At the MVS level, CaTlSbCl$_6$ (No. 149) shows an effective mass of electrons of 1.29 m_e.